Simulation summary

crystal  symmetry  system  method  remark  transition level above valence band (+1/0) [eV]  transition level below conduction band (+1/0) [eV]  transition level above valence band (0/-1) [eV]  transition level below conduction band (0/-1) [eV]
MgZnO2  Pmc21  Cu on Zn's site, an ordered alloy  r²SCAN with HSE06 band edges  less sure for a partly filled d or f shell; the host's gap may be too narrow; this method missed its lab check  1.21  2.66  3.24  0.62